First-principles data

monoclinic VNi4Ge (C2/m), (110) facet
functional: DFT (r2SCAN)
WF: 4.80 eV

Ca3TlN (Pm-3m), (111) surface
functional: r2SCAN+rVV10
WF: 3.47 eV

tetragonal Fe5Al4 (I4/mmm), (411) facet
functional: DFT (r2SCAN)
WF: 4.53 eV

Zr4CuSi (P4/mcc), (100) surface
functional: DFT (r2SCAN)
WF: 3.64 eV

L21 Pd2HfGa, (110) facet
functional: DFT (r2SCAN)
WF: 4.21 eV

hexagonal Y3SiN2 (P63/mmc), (10-10) facet
functional: DFT-PBEsol
WF: 2.65 eV

orthorhombic TbIrGa3 (Pnma), (212) facet
functional: DFT (r2SCAN)
WF: 3.87 eV

trigonal PrAl2Si2 (P-3m1), (10-13) facet
functional: DFT-PBEsol
WF: 4.20 eV

orthorhombic Sc3BeSi3 (Imm2), (100) facet
functional: DFT (r2SCAN)
WF: 3.95 eV

orthorhombic Zr2Ti3Ge4 (Pnma), (010) facet
functional: DFT (r2SCAN)
WF: 4.79 eV

NiRhAs (P4/nmm), (211) surface, no spin
functional: DFT (r2SCAN)
WF: 4.83 eV

orthorhombic ZrTaOs (Imma), (103) facet
functional: DFT (r2SCAN)
WF: 3.92 eV

ScNiGe (Pnma), (210) surface, no spin
functional: DFT (r2SCAN)
WF: 4.19 eV

monoclinic HfZr4O (C2/c), (331) facet
functional: DFT (r2SCAN)
WF: 3.10 eV

orthorhombic Mn2Pt5Ga (Cmmm), (221) facet
functional: DFT (r2SCAN)
WF: 5.04 eV

orthorhombic La5Pb4 (Pnma), (010) facet
functional: DFT (r2SCAN)
WF: 4.10 eV

cubic V2MoRe (Fm-3m), (331) facet
functional: DFT (r2SCAN)
WF: 4.29 eV

1T-tantalum ditelluride (P-3m1), (0001) facet
functional: r2SCAN+rVV10
WF: 4.56 eV

tetragonal Ti2N2F (I4/mmm), (110) facet
functional: DFT (r2SCAN)
WF: 3.53 eV

hexagonal BaPd3Zn2 (P6/mmm), (21-30) facet
functional: DFT (r2SCAN)
WF: 3.15 eV

orthorhombic Ni2HfGe (Cmcm), (112) facet, no spin
functional: DFT (r2SCAN)
WF: 4.53 eV

monoclinic Y5Si4 (P21/c), (100) facet
functional: DFT (r2SCAN)
WF: 4.53 eV

tetragonal Nb2W3 (I4/mmm), (105) facet
functional: DFT (r2SCAN)
WF: 4.68 eV

Co2AuTe4 (C2/m), (102) surface, no spin
functional: r2SCAN+rVV10
WF: 4.72 eV

orthorhombic Ca3Au (Pnma), (010) facet
functional: DFT (r2SCAN)
WF: 2.73 eV

rhombohedral Ta2V3Os (R-3m), (01-15) facet
functional: DFT (r2SCAN)
WF: 4.22 eV

half-Heusler YbNiBi, (100) facet
functional: r2SCAN+rVV10
WF: 3.84 eV

monoclinic Co3In2O8 (C2/m), (111) facet
functional: DFT (r2SCAN)
WF: 6.13 eV

V6FeAl (Pm-3), (211) surface
functional: DFT (r2SCAN)
WF: 4.16 eV

luberoite (Pt5Se4), (10-3) facet
functional: DFT (r2SCAN)
WF: 5.26 eV

TaNbO4 (Cmmm), (111) surface
functional: DFT (r2SCAN)
WF: 4.08 eV

ZrPdGa2 (Pnma), (101) surface
functional: DFT (r2SCAN)
WF: 4.24 eV